First-principles data

At the RPBE on rescaled rev-vdW-DF2 geometries level, the fluorine atom adsorbed on the Ni/Si termination of NiSi(010) (b<a<c axes, F at 1.7 atoms per nm², energetically preferred site) (remark: the same calculation in rev-vdW-DF2 missed its lab check on pure metals) shows an adsorption energy (F taken from gaseous HF minus ½ H2, negative if exothermic) of -1.38 eV.

According to LAK on r2SCAN geometries, an O atom (bonded to 3 In; 2.69 Å from the defect) at an O vacancy holding two H (charge +2; as one H on metal and a hydroxyl; the missing O was bonded to 4 In; nearest metals In at 2.0 Å, In at 2.3 Å, In at 2.4 Å, In at 2.9 Å and In at 4.0 Å) in non-crystalline In2O3 (remark: such values missed their lab check; a learned potential made the glass) has a quadrupole coupling C_Q of ¹⁷O of 4.25 MHz.

According to r2SCAN+rVV10, an N atom (in C12H29N3Ta; bonded to 2 C and Ta) of the adsorbed product of the step O-H* + Ta(NtBu)(NEt2)3 → O-Ta(NtBu)(NEt2)2* + HNEt2 on OH-terminated m-HfO2(001) (7.6 bridging OH nm⁻²) (0.95 nm⁻² coverage) (remark: the product may have lower forms) has a shortest bond length N-C of 1.46 Å, a longest bond length N-C of 1.47 Å, a bond length N-Ta of 2.01 Å and a height above the adsorbate-free surface's top heavy atom of 2.6 Å.

At the ωB97X-D3(BJ) level, the gas-phase oxidative addition IrCl(CO)3 + SiH2Cl2 → IrH(SiHCl2)Cl(CO)3 shows a reaction entropy at 298 K and 1 bar of -173.9 J/(mol K) and a zero-point contribution to the reaction enthalpy of 4.4 kJ/mol.

At the r2SCAN ΔSCF on r2SCAN+rVV10 geometries level, a surface Cu atom (bonded to H and 9 Cu, and to Si of the adsorbate; 0.1 Å above the adsorbate-free surface's top heavy atom) beside the adsorbed product of the step SiH2Cl* → SiH2* + Cl* (earlier: SiH2Cl2 dissociates at its bond to Cl) on bare Cu(111) slab (1.14 nm⁻² coverage) (remark: its lab check passed, but had no case like this; the product may have lower forms) shows a core-level Cu 2p3/2 binding energy (from the Fermi level, calibrated to one measured line) of 933.03 eV, a core-level Cu 2p3/2 binding-energy shift (relative to the substrate's own line) of 0.22 eV, an initial-state part of the Cu 2p3/2 shift (relative to the substrate's own line) of 0.25 eV and a final-state (screening) part of the Cu 2p3/2 shift (relative to the substrate's own line) of -0.03 eV.

According to ωB97M-V//r2SCAN+rVV10, the etch reaction GaF3(s) + THF(g) → GaF3(THF)(g) of GaF3 in its bulk form [R-3c] (remark: only r2SCAN+rVV10 has a lab check's verdict) has an overall reaction energy per atom removed of 1.29 eV.

According to DFT (r2SCAN), an O atom (bonded to 2 Ga and 1 Zn; 2.67 Å from the defect) at interstitial H (charge -1; as a hydroxyl; nearest metals Ga at 2.5 Å, Zn at 2.6 Å, Ga at 2.7 Å, Zn at 2.8 Å and Ga at 3.0 Å) in amorphous gallium zinc oxide with an atomic Ga:Zn ratio of 5:1 (remark: such values missed their lab check; a learned potential made the glass; metals trap two of the electrons) has a quadrupole coupling C_Q of ¹⁷O of 4.89 MHz and a field-gradient asymmetry η of 0.50.

At the rev-vdW-DF2 level, the band of the scissor of CH2 bonded to C and O (3 modes per cell) at the reacting site after the step O-H* + Si(OEt)4 → O-Si(OEt)3* + EtOH on amorphous InGaZnO4 with 6.9 OH per nm² (1.2 nm² cell) (remark: not checked against measurements; one small patch, and a learned potential made the glass; the product may have lower forms) shows an infrared intensity (per cell, field normal to the surface) of 3.0 km/mol.